| Crystal | Symmetry | Method | Calculated bandgap [eV] |
|---|---|---|---|
| CaNi₂O₄ | I4₁/amd | HSE06 hybrid DFT | 1.99 |
| Tl₂HfI₆ | R3̄ | HSE06 hybrid DFT | 2.91 |
| CsUTe₂ | P6₃/mmc | HSE06 hybrid DFT | 1.17 |
| C4H4O2N2 | P21/c | HSE06 hybrid DFT | 2.83 |
| Rb₂H(BH₄) | Imm2 | r2SCAN meta-GGA | 4.25 |
| YNi₄ZnGa₂ | R3̄m | r2SCAN meta-GGA | 0.00 |
| MgIn₂HfO₆ | R3 | r2SCAN meta-GGA | 3.24 |
| Ba₂Bi₂CuZnF₁₄ | C2/c | HSE06 hybrid DFT | 4.82 |
| AlSBr | C2/m | r2SCAN+rVV10 | 3.68 |
| HfTi₂Ir₃ | P4/mmm | r2SCAN meta-GGA | 0.00 |
| Ce₂NpN₂Se₂ | C2/m | HSE06 hybrid DFT | 0.93 |
| PuAm₆O₁₂ | R3̄ | HSE06 hybrid DFT | 0.00 |
| MgMn2O4 | P21 | HSE06 hybrid DFT | 2.76 |
| Ba₂Au₂HgH₆ | C2/m | HSE06 hybrid DFT | 1.13 |
| YPdGa₃ | Pnma | r2SCAN meta-GGA | 0.00 |
| Sr₂CuTaO₆ | Fm3̄m | HSE06 hybrid DFT | 2.47 |